First-principles data

Crystal, Space group, System, Functional, Remark, Result
NaAgS, F-43m, -, rSCAN, -, E_f -0.68 eV atom⁻¹
tetragonal Ga₂CuLiSe₄, I4̄2m, +0.5% uniaxial strain along [100], PET-OMAD-S (machine-learned potential), without LO-TO splitting, highest optical phonon frequency at Γ 385 cm^-1
In3Te4, R-3m, -1.5% uniaxial strain along [1-100], BEEF-vdW, -, density of states N(E) averaged over approximately EF ± 0.2 eV 0.240 states/eV per atom; strain energy per atom 1.040 meV atom⁻¹; uniaxial stress (tension positive) -0.725 GPa
rhombohedral AlGaNP, R3m, +1% biaxial strain in the (0001) plane, r2SCAN, -, strain energy per atom 2.183 meV atom⁻¹; average in-plane stress (tensile positive) 2.278 GPa
monoclinic Sn₂HgPbSe₄, C2/m, -, vdW-DF3-opt2, doubtful: it includes the strain energy of another functional's geometry, E_f -0.38 eV atom⁻¹
trigonal VZrHfN₃, P3m1, -, PBEsol, not the ground state; doubtful; without LO-TO splitting, highest optical phonon frequency at Γ 572 cm^-1
Sn2CSi5, Cmm2, -, PBEsol, -, mean atomic volume 20.2 Å³/atom
hexagonal LaFCl₂, P6₃/mmc, -, HSE06+D3, -, "crystallographic density Dx 3.880 g/cm3; mean nearest-neighbour distance 2.692 Å; lattice parameter along the a axis 4.157 Å; lattice constant c 13.09 Å; ⟨dNN⟩ (Cl site, 6-fold coordination) 2.983 Å"
trigonal Sn₂In₇, P3̄1m, -, r2SCAN, -, lattice parameter along the a axis 5.859 Å; lattice constant c 8.029 Å; crystallographic density Dx 7.243 g/cm3; mean nearest-neighbour distance 3.309 Å; shortest Sn–X distance (X in the first shell) 3.309 Å; longest Sn bond length in the first coordination shell 3.383 Å
tetragonal CuRhLa₂C, P4/mmm, -, HSE06, -, min. optical phonon freq. at Γ (imag. as negative) 25.71 cm^-1
rhombohedral BaSrNBr, R3̄m, -, TASK, -, orientationally averaged effective hole mass (harmonic average) 3.805 m₀
MoCo3Si4, R3, -, PET-OMat-S (machine-learned potential), -, mean atomic volume 12.1 Å³/atom